- parallel bilayer of WS2 on MoS2 midway between AbA BcB and AbA CaC stacking, sites lettered from the bottom, anions in capitals, strained to a common lattice, doped by two symmetric gates, carriers at 300 K, atoms held fixed: rev-vdW-DF2 with spin-orbit coupling (remark: not checked against measurements) electronic free energy relative to AbA BcB stacking with 3×10¹³ electrons per cm² 15.43 meV per unit cell
- bilayer of WSSe (Se-W-S from the bottom) on WSSe (S-W-Se from the bottom) midway between AbA BcB and AbA CaC stacking, sites lettered from the bottom, anions in capitals, doped by two symmetric gates, carriers at 300 K, atoms held fixed: rev-vdW-DF2 with spin-orbit coupling (remark: not checked against measurements) electronic free energy relative to AbA BcB stacking with 3×10¹³ electrons per cm² 14.27 meV per unit cell
- parallel-stacked MoSe2-on-WSe2 heterobilayer in the AbA CaC configuration, sites lettered from the bottom, anions in capitals, strained to a common lattice, doped by two symmetric gates, carriers at 300 K, atoms held fixed: rev-vdW-DF2 (remark: not checked against measurements) electronic free energy relative to AbA BcB stacking with 3×10¹³ electrons per cm² 0.39 meV per unit cell
- 2L MoSe2 (R-type, midpoint of the AbA BcB → AbA CaC path), sites lettered from the bottom, anions in capitals, doped by two symmetric gates, carriers at 300 K, atoms held fixed: LDA (remark: not checked against measurements) electronic free energy relative to AbA BcB stacking with 3×10¹³ electrons per cm² 20.33 meV per unit cell